Compound	Space group	Theory	Result
PrOs2Si2	I4/mmm	r²SCAN	shortest Os–Si bond length 2.39 Å; shortest Pr–Os bond length 3.26 Å
La-Co-Al compound LaCoAl4	#63	r²SCAN	shortest Co–Al bond length 2.29 Å; d_NN(Al–Al) 2.57 Å; shortest La–Al bond length 3.16 Å
Y3Ni2Sn3	Cmcm	r²SCAN	shortest Ni–Sn bond length 2.55 Å; shortest Y–Ni bond length 3.06 Å; shortest Y–Sn bond length 3.10 Å
C7H8CuN4S2	#2	r2SCAN+rVV10	shortest N–H bond length 1.01 Å; shortest C–H bond length 1.08 Å; shortest C–N bond length 1.30 Å; shortest H–S bond length 1.35 Å; shortest C–S bond length 1.75 Å; shortest Cu–N bond length 1.98 Å
cesium beryllium chromium selenide (CsBeCrSe3)	#63	r2SCAN+rVV10	shortest Be–Se bond length 2.21 Å; shortest Cr–Se bond length 2.56 Å; shortest Cs–Se bond length 3.57 Å
potassium uranium iodide (K2UI8)	#12	r2SCAN+rVV10	d_NN(I–I) 2.82 Å; shortest U–I bond length 2.99 Å; shortest K–I bond length 3.40 Å
Zr-Mo compound ZrMo2	#194	r²SCAN	d_NN(Mo–Mo) 2.67 Å; shortest Zr–Mo bond length 3.08 Å
LiTl3Pa2Te6	C2/m	r2SCAN+rVV10	shortest Pa–Te bond length 3.08 Å; shortest Li–Te bond length 3.11 Å; shortest Tl–Te bond length 3.41 Å
potassium thallium protactinium telluride (K2TlPaTe4)	#10	r2SCAN+rVV10	shortest Pa–Te bond length 2.93 Å; shortest Tl–Te bond length 3.33 Å; shortest K–Te bond length 3.39 Å
V-W-Ir compound VW2Ir9	#123	r²SCAN	shortest W–Ir bond length 2.69 Å; d_NN(Ir–Ir) 2.72 Å; shortest V–Ir bond length 2.72 Å
NdRe4Si2	Pnnm	r²SCAN	shortest Re–Si bond length 2.43 Å; shortest Nd–Si bond length 3.10 Å
Hf-Nb-Rh compound Hf2NbRh	#123	r²SCAN	shortest Hf–Nb bond length 2.87 Å; shortest Hf–Rh bond length 2.87 Å
francium lithium lead sulfide (FrLiPbS2)	#12	r2SCAN+rVV10	shortest Li–S bond length 2.45 Å; shortest Pb–S bond length 2.61 Å; shortest Fr–S bond length 3.54 Å
Y-Cu compound YCu2	#191	r²SCAN	d_NN(Cu–Cu) 2.42 Å; shortest Y–Cu bond length 3.01 Å
Mg4AgZn	I422	r²SCAN	shortest Ag–Zn bond length 2.66 Å; shortest Mg–Ag bond length 2.84 Å
potassium copper indium chloride (KCuInCl6)	#5	r2SCAN+rVV10	shortest Cu–Cl bond length 2.30 Å; shortest In–Cl bond length 2.45 Å; shortest K–Cl bond length 3.07 Å